r2SCAN on HSE06 geometries gives Ag on Si's site next to interstitial H in diamond cubic Si (Fd-3m) (charge -1, spin 1/2, about Cs symmetry, nucleus: Si with 4 Si at 2.36 to 2.37 Å, 3.84 Å from the atom with the most spin, mean of 2 alike) (remark: not fully relaxed; the isotropic part lacks core polarization) an isotropic hyperfine interaction with the ²⁹Si nucleus of -32.2 MHz and an anisotropic HF interaction constant b for ²⁹Si (defined by A∥ = a + 2b) of -4.19 MHz.